With TASK, we obtain for interstitial O near the a-SiO2/a-InGaZnO4 interface (model 2) (6.3 Å into the amorphous InGaZnO4 from interface 2, bonded to 1 Ga + 1 In + 1 Zn at charge +2, bonded to 1 Ga + 1 In + 1 Zn at charge -2) (remark: one site in one model; shallow levels aren't counted; the defect moves or rebonds away from this site; its depth differs with its charge) a stable charge with the Fermi level at the VBM of amorphous InGaZnO4 of 1 e and a stable charge with the Fermi level at the CBM of amorphous InGaZnO4 of -2 e.